According to DFT-HSE06, Re on the Al site in luzonite Ga₃AlAs₄ in P4̄3m, no. 215 (ordered alloy) has a most positive stable charge of 1 e.
According to r2SCAN+rVV10 with HSE06 band edges, I on the Sb site in zinc blende aluminum antimonide (remark: a further charge may be stable) has a most positive stable charge of 2 e and a minimum stable charge state of 0.00 e.
At the DFT-HSE06 level, Pd on the Zn site in MgZnO₂ in Pmc2₁, no. 26 (ordered alloy) shows a most positive stable charge of 2 e and a minimum stable charge state of -1 e.
At the DFT-HSE06 level, Ru on the Al site in Ga₇AlAs₈ in F4̄3m, no. 216 (ordered alloy) shows a most positive stable charge of 1 e and a minimum stable charge state of -1 e.